Simulation summary

1. LaAlNb$_2$O$_8$ (P-3m1): r²SCAN net magnetic moment μ 0.00 Bohr magnetons per atom
2. Pd$_3$Be (Pnma): r²SCAN net magnetic moment μ 0.00 Bohr magnetons per atom
3. SrHgBi (P6$_3$mc): HSE net magnetic moment μ 0.00 Bohr magnetons per atom
4. Y$_3$C$_4$Br$_2$ (C2/m): r²SCAN+rVV10 net magnetic moment μ 0.00 Bohr magnetons per atom
5. Th3Sb4 (I-43d): r²SCAN net magnetic moment μ 0.00 Bohr magnetons per atom
6. NbReO$_6$ (R3): vdW-DF-cx net magnetic moment μ 0.00 Bohr magnetons per atom
7. LiCrO2 (P4/mmm): r²SCAN+U net magnetic moment μ 0.00 Bohr magnetons per atom
8. Li$_2$AuZn (F-43m): r²SCAN net magnetic moment μ 0.00 Bohr magnetons per atom
9. Ba$_2$NbO$_4$ (I4/mmm): r²SCAN+rVV10 net magnetic moment μ 0.00 Bohr magnetons per atom
10. YBeBr (P-3m1): r²SCAN+rVV10 net magnetic moment μ 0.00 Bohr magnetons per atom
11. PdIBr (P2$_1$): HSE06+D3 net magnetic moment μ 0.00 Bohr magnetons per atom
12. ScCrB$_4$ (Cmmm): GGA-PBE net magnetic moment μ 0.00 Bohr magnetons per atom
13. Th$_5$In$_3$ (P6$_3$/mcm): r²SCAN net magnetic moment μ 0.00 Bohr magnetons per atom
14. RuOsBeO (P3m1): r²SCAN net magnetic moment μ 0.00 Bohr magnetons per atom
15. WTc (Pm-3m): r²SCAN net magnetic moment μ 0.00 Bohr magnetons per atom
16. RbAcZr$_2$O$_6$ (Pmn2$_1$): r²SCAN net magnetic moment μ 0.00 Bohr magnetons per atom
17. AcPO$_4$ (Cmcm): r²SCAN net magnetic moment μ 0.00 Bohr magnetons per atom
18. cubic K$_2$SnCl$_6$ (Fm-3m): r²SCAN+rVV10 net magnetic moment μ 0.00 Bohr magnetons per atom
19. C$_3$SeBr (C2/c): PBE+D3 net magnetic moment μ 0.00 Bohr magnetons per atom
20. Ho2MgGe2 (P4/mbm): r²SCAN (remark: 4f moments left out) net magnetic moment μ 0.00 Bohr magnetons per atom
21. K2AgAsCl6 (Fm-3m): r²SCAN+rVV10 net magnetic moment μ 0.00 Bohr magnetons per atom
22. Li$_2$BaSrSb$_2$ (P6$_3$/mmc): r²SCAN+rVV10 net magnetic moment μ 0.00 Bohr magnetons per atom
23. ScCr$_3$Se$_4$S$_2$ (P-1): HSE net magnetic moment μ 0.90 Bohr magnetons per atom
24. SrCu$_2$As$_2$ (I4/mmm): GGA-PBEsol net magnetic moment μ 0.00 Bohr magnetons per atom
25. ZnPd(CN)$_4$ (I-4m2): r²SCAN net magnetic moment μ 0.00 Bohr magnetons per atom
26. Ba$_2$HgBr$_6$ (Fm-3m): r²SCAN net magnetic moment μ 0.00 Bohr magnetons per atom
27. SbF$_3$ (Pmmn): HSE06+D3 net magnetic moment μ 0.00 Bohr magnetons per atom
28. MgAg$_4$Cd$_3$ (R-3m): GGA-PBEsol net magnetic moment μ 0.00 Bohr magnetons per atom
29. YIr (Pm-3m): LDA net magnetic moment μ 0.00 Bohr magnetons per atom
30. Ti$_2$ReGe$_2$ (P4/mbm): r²SCAN net magnetic moment μ 0.00 Bohr magnetons per atom
31. TbNi2P2 (I4/mmm): r²SCAN (remark: 4f moments left out) net magnetic moment μ 0.00 Bohr magnetons per atom
32. BaMg$_2$Au$_4$Si$_2$ (P4/mmm): GGA-PBEsol net magnetic moment μ 0.00 Bohr magnetons per atom